Ra2BiAt (R-3m) by r2SCAN+rVV10 → in-plane electron effective mass m*_ab 0.14 m₀, electron effective mass along c 0.20 m₀
trigonal Rb₃Cd₂PdF₉ (P-3m1, trigonal) by r2SCAN → total magnetic moment per atom 0.0 Bohr magnetons per atom
rhombohedral Ba₃CdIrO₆ (R-3c, rhombohedral) by r2SCAN → total magnetic moment per atom 0.1 Bohr magnetons per atom
La2NiPdZn4 (Amm2) by r2SCAN → volume-normalized absorption cross section of a small nanosphere in water (400–700 nm) 15 μm²/μm³, volume-normalized absorption cross section of a small nanosphere in water (700–1350 nm) 6.0 μm²/μm³
orthorhombic ScPd₂ (Pnma, orthorhombic) by r2SCAN → mean Bader effective charge Q_B of Sc 1.63 e, mean Bader effective charge Q_B of Pd -0.81 e
monoclinic KGaCr₂O₈ (C2/m, monoclinic) by r2SCAN → V_zz(K) -2.41 ×10²¹ V/m², asymmetry parameter η of the K EFG tensor 0.02, unsigned quadrupole coupling constant (QCC) of K 3.51 MHz, max. NQR freq. (K) 1.76 MHz, V_zz(Ga) 0.90 ×10²¹ V/m², asymmetry parameter η of the Ga EFG tensor 0.30
monoclinic Tl₂PaCl₆ (P2₁/c, monoclinic) by HSE06 → theoretical smallest direct band-gap energy E_g,dir 3.33 eV
hexagonal DyPdIn (P-62m, hexagonal) by r2SCAN → volume per atom 22 A^3/atom
PtAu2Sb6 (P-31m) by r2SCAN+rVV10 → volume-normalized absorption cross section of a small nanosphere in water (400–700 nm) 12 μm²/μm³, volume-normalized absorption cross section of a small nanosphere in water (700–1350 nm) 3.7 μm²/μm³
Y2AgSi (Amm2) by r2SCAN → bulk elastic modulus 78 GPa
Zr4C2AsS (P-6m2) by r2SCAN → mean Bader effective charge Q_B of Zr 1.81 e, mean Bader effective charge Q_B of C -2.19 e, mean Bader effective charge Q_B of As -1.44 e, mean Bader effective charge Q_B of S -1.42 e
ZrFe6Ge6 (Immm) by r2SCAN → 4d-projected electron count per Zr site in the occupied bands 3.3, Zr 4d-band center vs. E_F (occupied states) -2.82 eV, 3d-projected electron count per Fe site in the occupied bands 6.8, Fe 3d-band center vs. E_F (occupied states) -2.92 eV, 4s-projected electron count per Ge site in the occupied bands 1.4, Ge 4s-band center vs. E_F (occupied states) -9.40 eV
orthorhombic Nb₂SiS₁₀ (P2₁2₁2, orthorhombic) by HSE06 → max abs(m) in Nb atomic spheres 0.29 μ_B
tetragonal ordered NiIn₀.₅Ga₀.₅ (P4/mmm, tetragonal) by r2SCAN → Fermi-level density of states 0.42 per eV per atom
orthorhombic CsSr₂PaO₅ (Immm, orthorhombic) by r2SCAN → E above hull 10 meV per atom, E_coh 5.94 eV per atom, calculated density 6.07 g/cc, formation energy E_f calculated with spin–orbit coupling (SOC) -3.190 eV per atom
rhombohedral FeC₄O₄·2H₂O (R-3, rhombohedral) by r2SCAN+U+rVV10 → elastic stiffness C11 47.5 GPa, elastic stiffness C12 26.3 GPa, elastic stiffness C13 38.2 GPa, elastic stiffness C33 54.4 GPa, elastic stiffness C44 21.9 GPa, elastic stiffness C14 7.4 GPa
orthorhombic LaZn₂Sb₂ (Cmcm, orthorhombic) by r2SCAN → La 5d projected DOS at the Fermi level (states/eV per La atom) 0.35, La 4f projected DOS at the Fermi level (states/eV per La atom) 0.11, Zn 3d projected DOS at the Fermi level (states/eV per Zn atom) 0.009, Sb 5s projected DOS at the Fermi level (states/eV per Sb atom) 0.024, Sb 5p projected DOS at the Fermi level (states/eV per Sb atom) 0.27
rhombohedral SrTc₂O₈ (R-3, rhombohedral) by HSE06 → theoretical E_g 4.7 eV
Sr4P2BrCl (P2/m) by HSE06 → theoretical smallest direct band-gap energy E_g,dir 2.17 eV, theoretical band gap in the presence of spin-orbit coupling 2.16 eV
hexagonal PuNi₅ (P6/mmm, hexagonal) by r2SCAN → Fermi-level density of states 0.92 per eV per atom
monoclinic BaBeSiO₄ (Cm, monoclinic) by r2SCAN → Pugh ratio (K/G) 2.85, longitudinal sound velocity 5.84 km/s, shear wave velocity 2.86 km/s, average sound speed v_avg 3.21 km/s, Debye temp. 400 K, minimum lattice contribution to the thermal conductivity 1.1 W/m-K
AgI3O8 (Pnc2) by r2SCAN → 4d-projected electron count per Ag site in the occupied bands 9.9, silver 4d band centre (filled states only, valence band top at zero) -0.82 eV, 5p-projected electron count per I site in the occupied bands 2.2, iodine 5p band centre (filled states only, valence band top at zero) -5.83 eV, 2p-projected electron count per O site in the occupied bands 4.8, oxygen 2p band centre (filled states only, valence band top at zero) -3.21 eV
hexagonal K₆CoSe₄ (P6₃mc, hexagonal) by r2SCAN+rVV10 → Pugh ratio (K/G) 2.05, longitudinal sound velocity 3.61 km/s, shear wave velocity 1.96 km/s, average sound speed v_avg 2.19 km/s, Debye temp. 207 K, minimum lattice contribution to the thermal conductivity 0.42 W/m-K
orthorhombic LaPtGa₄ (Cmcm, orthorhombic) by r2SCAN → bulk elastic modulus 90 GPa